Computed values

PBEsol on HSE06 geometries run on wurtzite GaN (P63mc, No. 186), Ge–Li complex (Ge_Ga–Li_Ga), charge 0, spin 1/2, about Cs symmetry, nucleus: Ga with 4 N at 1.93 to 1.95 Å, 1.94 Å from the atom with the most spin finished: quadrupole coupling eQVzz/h of ⁶⁹Ga = 11.7 MHz, net spin on the atom (in its Voronoi cell) = 0.000 electrons
r2SCAN on HSE06 geometries run on beta-Ga2O3 (C2/m, No. 12), F–Ti complex (F_O–Ti_Ga), charge +1, spin 1/2, on the O site with 3 Ga at a mean 1.91 Å and the Ga site with 6 O at a mean 2.00 Å, about C1 symmetry, nucleus: Ga with 6 O at 1.93 to 2.09 Å, 3.03 Å from the atom with the most spin finished: quadrupole coupling eQVzz/h of ⁶⁹Ga = 7.94 MHz, net spin on the atom (in its Voronoi cell) = 0.011 electrons